hydroxylated m-HfO₂(1̄11) surface with terminal OH, bridging OH and H₂O coverages of 2.3, 2.3 and 2.3 nm⁻², O atom (bonded to C, and to Hf of the surface; accepting an H bond from O) of intact adsorbed acetylacetone (enol), surface coverage 0.76 nm⁻²
functional: PBEsol ΔSCF on r2SCAN+rVV10 geometries
remark: its lab check passed, but had no case like this; at best metastable, as a reacted form is lower
binding energy Eb of the oxygen 1s level with respect to the vacuum level of the surface without adsorbates (calibrated to one measured line): 537.42 eV
O 1s binding energy shift relative to the substrate peak: 2.54 eV